Calculated properties

DFT-PBEsol gives tetragonal strontium titanate [I4/mcm] a net magnetic moment of 0.00 μB per atom.
DFT-r2SCAN predicts that a film of OsPt on a-HfO₂ (remark: a learned potential made the glass; this method failed a lab check: effective work function on HfO₂) has an effective work function of 4.85 eV.
r2SCAN+rVV10 gives P-3m1 HfS2(0001) on P63/mmc InSe(0001) a work of separation of 0.239 J/m², a shortest distance across of 3.48 Å and an interface dipole of 0.0905 eV.
PBE0 gives tetragonal B₃Be₈Li₃O₁₆Zn₂ [P4̄] a band gap by PBE0 of 8.18 eV.
r2SCAN+rVV10 with HSE06's edges predicts that cubic FeNi₃Si₈ [Pm3̄m] (partner: SrTiO3(001)) has a Schottky barrier for electrons against SrTiO3(001) by r2SCAN+rVV10 with HSE06's edges of 0.70 eV and a Schottky barrier for holes against SrTiO3(001) by r2SCAN+rVV10 with HSE06's edges of 2.65 eV.
r2SCAN+rVV10 gives SrTl(100) [Pm3̄m] on top of NaF(100) [Fm3̄m] a shortest distance across of 2.79 Å and an interface dipole of 0.570 eV.
r2SCAN+rVV10 predicts that RuO₂(100) [P4₂/mnm] on top of Al(111) [Fm3̄m], coincidence cell 4 has a work of separation of 5.14 J/m², a shortest distance across of 1.77 Å and a contact potential of 1.81 eV.
r2SCAN+rVV10 with HSE06 band edges predicts that C2/m Ga2O3(100) on I-42d CuBSe2(110) has a valence offset (film less substrate) of -2.30 eV and a conduction offset (film less substrate) of -0.479 eV.
DFT-r2SCAN gives Ca on Ge(111) an interface energy of -2.27 J/m².
r2SCAN+rVV10 with HSE06 band edges gives a Na₂Te(110) [Fm3̄m]/Mg₃BN₃(101̄0) [P6₃/mmc] junction a valence offset (film less substrate) of 0.0645 eV and a conduction offset (film less substrate) of 0.206 eV.
r2SCAN+rVV10 with HSE06 band edges gives an InGaN₂(010) [Pmc2₁] [wurtzite (10-10)]/ScAl₃N₄(010) [Cm] [wurtzite (11-20)] junction a valence offset (film less substrate) of 0.421 eV and a conduction offset (film less substrate) of -3.02 eV.
r2SCAN+rVV10 gives Al(100) [Fm3̄m] on top of Sm₂O₂Te(101) [I4/mmm], coincidence cell 3 a shortest distance across of 1.79 Å and an interface dipole of 1.96 eV.
r2SCAN+rVV10 predicts that MgBr₂(0001) [P3̄m1] on top of Ba₅Nb₄O₁₅(0001) [P3̄m1] has a work of separation of 0.251 J/m², a shortest distance across of 3.45 Å and an interface dipole of 0.0994 eV.
r2SCAN+rVV10 with HSE06 band edges gives 1L-WSe₂ on an Y(0001) electrode (remark: this method failed a lab check: a barrier's change between two contacts, against spectra) an electron barrier of 0.847 eV and a hole barrier of 0.903 eV.
r2SCAN+rVV10 with HSE06 band edges predicts that a HgCdTe₂(100) [P4̄m2] [zincblende (110)]/AgInSe₂(101) [I4̄2d] junction has a valence offset (film less substrate) of 0.459 eV and a conduction offset (film less substrate) of 0.00846 eV.
r2SCAN+rVV10 with HSE06 band edges predicts that Ni₂Ge(001) [Pnma] on top of MgO(100) [Fm3̄m] (remark: this method failed a lab check: a barrier's change between two metals on one substrate) has an electron barrier of 3.37 eV and a hole barrier of 3.32 eV.
r2SCAN+rVV10 with HSE06 band edges predicts that Fm-3m KBr(100) on P21/c ZrO2(11-1) has a valence offset (film less substrate) of 0.562 eV and a conduction offset (film less substrate) of 0.877 eV.
r2SCAN+rVV10 gives IrO₂(110) [P4₂/mnm] on top of BeS(110) [F4̄3m] (remark: this method failed a lab check: work of separation) a work of separation of 1.07 J/m².
r2SCAN+rVV10 with HSE06 band edges predicts that Fm-3m Li2Se(110) on F-43m SiC(110) has a valence offset (film less substrate) of -0.687 eV and a conduction offset (film less substrate) of 0.766 eV.
r2SCAN+rVV10 gives P42/mnm V8N(100) on Fd-3m Ge(100) a shortest distance across of 2.42 Å and an interface dipole of -0.338 eV.
HSE06+SOC gives the AlₓGa₁₋ₓN (x = 0.5625)/InₓAl₁₋ₓN (x = 0.125) heterojunction on a (0001) ZnO substrate (remark: this method failed a lab check: barrier for holes) a hole barrier from the first layer into the second of 0.177 eV.
r2SCAN+rVV10 predicts that MnIr(101) [P4/mmm] on top of YAlO₃(110) [Pnma], coincidence cell 3 (remark: this method failed a lab check: work of separation) has a work of separation of 1.27 J/m².
r2SCAN+rVV10 with HSE06 band edges predicts that Ta₂C(0001) [P3̄m1] on top of BP(111)A [F4̄3m], coincidence cell 3 (remark: this method failed a lab check: a barrier's change between two metals on one substrate) has an electron barrier of 0.379 eV and a hole barrier of 1.57 eV.
r2SCAN+rVV10 with HSE06 band edges predicts that Fm-3m Rb2PbCl6(110) on F-43m CdSe(110) has a valence offset (film less substrate) of -2.10 eV and a conduction offset (film less substrate) of -1.22 eV.